Computed values

KLaZr2O6 [I-42m], at p = 3 GPa
functional: LDA
cell parameter a: 5.622 Å
cell parameter along the c axis: 8.299 Å
density ρ: 5.779 g cm⁻³
⟨dNN⟩: 2.162 Å
shortest La nearest-neighbour distance: 2.393 Å
largest La–ligand distance in the first coordination shell: 2.393 Å

Ag3AuI4 [P3m1]
functional: PBE+D3(BJ)
cell parameter a: 4.400 Å
cell parameter along the c axis: 14.64 Å
density ρ: 6.954 g cm⁻³
⟨dNN⟩: 2.863 Å
shortest Ag nearest-neighbour distance: 2.869 Å
largest Ag–ligand distance in the first coordination shell: 2.974 Å

BaSrTi2O6 [P4mm]
functional: PBE
cell parameter a: 5.610 Å
cell parameter along the c axis: 4.077 Å
density ρ: 5.392 g cm⁻³
⟨dNN⟩: 2.081 Å
shortest O nearest-neighbour distance: 1.836 Å
largest O–ligand distance in the first coordination shell: 1.991 Å

TiS2 [P-3m1]
functional: PBE+D3(BJ)
cell parameter a: 3.359 Å
cell parameter along the c axis: 5.502 Å
density ρ: 3.458 g cm⁻³
⟨dNN⟩: 2.410 Å
measured: a = 3.408, c = 5.701 Å (CdI2 type), density = 3.27 g/cm³ (C6)